Simulation summary

In₃AlO₆ (No. 146); PBE (remark: doubtful); m_h* (harmonic average over directions): 1.748 m0
Hf₃Se₅Te (No. 146), 2D form, 1L; PBE+D3(BJ); m_h* (harmonic average over directions): 0.165 m0
Sn₃S₂Te₂Se₂, 2D form; PBEsol; m_h* (harmonic average over directions): 0.422 m0
BaSrScTaO6 (F-43m); PBEsol (remark: doubtful); m_h* (harmonic average over directions): 1.254 m0
Ca₂Mg₂OF₆ (No. 59); PBEsol (remark: doubtful); m_h* (harmonic average over directions): 8.236 m0
CsPbICl₂ (No. 123); r2SCAN; m_h* (harmonic average over directions): 0.190 m0
Mg3AlBS6 (Pmn21); PBE (remark: doubtful); m_h* (harmonic average over directions): 0.826 m0
Al2InGa3As6 (Cm); PBEsol; m_h* (harmonic average over directions): 0.104 m0; formation energy referenced to the Cm phases of InGaAs₂ and AlGaAs₂: 3.438 meV atom⁻¹
Sn₂Si₃Ge₅C₁₀ (No. 5); r2SCAN; m_h* (harmonic average over directions): 0.409 m0; formation energy referenced to the I4̄m2 phases of SnSi₄C₅ and SnGe₄C₅: 9.510 meV atom⁻¹
Cd₄Zn₂Te₅S (No. 1); PBEsol; m_h* (harmonic average over directions): 0.161 m0; Hill shear modulus: 17.41 GPa; aggregate Young's modulus Y (VRH): 46.43 GPa; largest normal-mode wavenumber at the simulation cell's Brillouin-zone center: 276.4 1/cm; formation energy referenced to the C2 phases of Cd₂ZnTe₃ and Cd₂ZnS₃: 16.58 meV atom⁻¹; ν_VRH: 0.334
Ga₂Al₃P₂As₃ (No. 8); PBEsol; m_h* (harmonic average over directions): 0.224 m0; Hill shear modulus: 43.75 GPa; aggregate Young's modulus Y (VRH): 110.3 GPa; ν_VRH: 0.260; empirical Vickers hardness estimate: 6.606 GPa
HfSn₂S₅Se (No. 8); GLLB-SC (remark: doubtful); m_h* (harmonic average over directions): 0.588 m0
InGaAlAs₃ (No. 44); PBEsol; m_h* (harmonic average over directions): 0.087 m0; Hill shear modulus: 34.99 GPa; aggregate Young's modulus Y (VRH): 89.24 GPa
Pd₃P₂S₈ (No. 164), 2D form, 2-layer slab; PBE+D3(BJ); m_h* (harmonic average over directions): 1.148 m0
B₁₂P₆As₃BiSb₂ (No. 6); PBEsol (remark: doubtful); m_h* (harmonic average over directions): 0.266 m0
Cs₂ZnCl₄ (No. 11); r2SCAN (remark: doubtful); m_h* (harmonic average over directions): 1.425 m0
Hf₃ZrS₅Se₃ (No. 6), 2D form, 2-layer slab; PBE+D3(BJ); m_h* (harmonic average over directions): 0.203 m0
Cs2BrCl (Fm-3m); PBEsol; m_h* (harmonic average over directions): 1.150 m0; Hill shear modulus: 9.23 GPa; aggregate Young's modulus Y (VRH): 23.45 GPa; largest normal-mode wavenumber at the simulation cell's Brillouin-zone center: 95.10 1/cm; formation energy referenced to the Pm3̄m phases of CsBr and CsCl: 7.824 meV atom⁻¹; ν_VRH: 0.271
Al7GaTe4Se4 (R3m); LDA; m_h* (harmonic average over directions): 0.287 m0
Mg₂BiSb₃O₁₂ (No. 35); LDA; m_h* (harmonic average over directions): 1.506 m0
Rb₁₂IClBr₁₀ (No. 12); r2SCAN (remark: doubtful); m_h* (harmonic average over directions): 1.325 m0
WSSe (No. 160), 2D form, 1L; WC (remark: doubtful); m_h* (harmonic average over directions): 0.490 m0
YScAl₂N₄ (No. 47); PBE; m_h* (harmonic average over directions): 0.360 m0
Ag2PbSiS4 (Aem2); PBEsol (remark: doubtful: the gap is so narrow that the bands may be inverted); m_h* (harmonic average over directions): 0.728 m0
MgZnAl₄Se₈ (No. 216); PBEsol; m_h* (harmonic average over directions): 0.561 m0; Hill shear modulus: 31.01 GPa; aggregate Young's modulus Y (VRH): 81.16 GPa; largest normal-mode wavenumber at the simulation cell's Brillouin-zone center: 375.9 1/cm; formation energy referenced to the Fd3̄m phases of ZnAl₂Se₄ and MgAl₂Se₄: 2.624 meV atom⁻¹; ν_VRH: 0.309
AsI3 (R-3); LDA (VWN); m_h* (harmonic average over directions): 0.955 m0
Hf₂SnGeSi₂N₈ (No. 6); PBEsol (remark: doubtful); m_h* (harmonic average over directions): 1.460 m0
Sn₃Ge₅S₃Se₅ (No. 6), 2D form, 2-layer slab; LDA; m_h* (harmonic average over directions): 0.275 m0
Ga6TeS2Se3 (P321); PBE+D3(BJ); m_h* (harmonic average over directions): 0.268 m0; formation energy referenced to the P6̄m2 phases of Ga₂TeSe and Ga₂SSe: -5.756 meV atom⁻¹
KO₃Cl phase II; r2SCAN (remark: doubtful: two programs disagree under PBEsol); m_h* (harmonic average over directions): 2.468 m0
Tl2SrPbI6 (C2/m); PBEsol; m_h* (harmonic average over directions): 1.217 m0; formation energy referenced to the Cmcm phases of TlPbI₃ and TlSrI₃: 1.296 meV atom⁻¹
GeHfSiN4 (P21/m); LAK; m_h* (harmonic average over directions): 1.660 m0